Calculated properties

With r2SCAN molecular dynamics, we obtain for the recoil ejection of ZrF from the surface of initially bare monoclinic ZrO2(-111), then modified (O replaced by 2 F: 6.8 per nm²) (kick along the outward normal to the group ZrF as a whole with ligands that it shared with its neighbours, which has 4 Zr-O, 3 Zr-F and 1 F-Zr bonds to the surface and whose Zr lies 2.95 Å below the highest atom, 1.33 nm² cell at 0 K, one trajectory after a recoil of 14.21 eV, the departing fragment being the kicked atoms with any ligands that hung on them, less any that have broken away) (remark: may be off, as the trajectory didn't conserve energy well) a vertical rise of the escaping fragment at 10.39 fs of 0.51 Å, a vertical rise of the escaping fragment at 22.52 fs of 1.03 Å, a vertical rise of the escaping fragment at 36.25 fs of 1.55 Å, a vertical rise of the escaping fragment at 50.49 fs of 2.01 Å, a vertical rise of the escaping fragment at 67.66 fs of 2.52 Å and a vertical rise of the escaping fragment at 86.18 fs of 3.01 Å.

With r2SCAN molecular dynamics, we obtain for the recoil ejection of HfBr from the surface of Br-modified a-HfO2 (O → 2 Br, 0.8 per nm²), initially bare (kick along the outward normal to the group HfBr as a whole with ligands that it shared with its neighbours, which has 5 Hf-O and 1 Br-Hf bonds to the surface and whose Hf lies 1.65 Å below the highest atom, 1.19 nm² cell at 0 K, one trajectory after a recoil of 20.77 eV, the departing fragment being the kicked atoms with any ligands that hung on them, less any that have broken away) (remark: a learned potential made the glass) a vertical rise of the escaping fragment at 119.21 fs of 3.53 Å, a vertical rise of the escaping fragment at 145.34 fs of 4.02 Å, a vertical rise of the escaping fragment at 172.34 fs of 4.52 Å, a vertical rise of the escaping fragment at 205.34 fs of 5.00 Å, a vertical rise of the escaping fragment at 249.28 fs of 5.51 Å and a vertical rise of the escaping fragment at 291.28 fs of 6.03 Å.

With r2SCAN molecular dynamics, we obtain for the recoil ejection of AlF from the surface of non-crystalline Al2O3 with OH, rearranged, then with 5.4 fluorine per nm² replacing OH (kick along the outward normal to the group AlF as a whole with ligands that it shared with its neighbours, which has 3 Al-O and 1 F-Al bonds to the surface and whose Al lies 2.24 Å below the highest atom, 1.11 nm² cell at 0 K, one trajectory after a recoil of 21.57 eV, the departing fragment being the kicked atoms with any ligands that hung on them, less any that have broken away) (remark: a learned potential made the glass) a vertical rise of the escaping fragment at 5.72 fs of 0.54 Å, a vertical rise of the escaping fragment at 11.66 fs of 1.07 Å, a vertical rise of the escaping fragment at 16.81 fs of 1.50 Å, a vertical rise of the escaping fragment at 24.27 fs of 2.08 Å, a vertical rise of the escaping fragment at 30.82 fs of 2.52 Å and a vertical rise of the escaping fragment at 39.83 fs of 3.04 Å.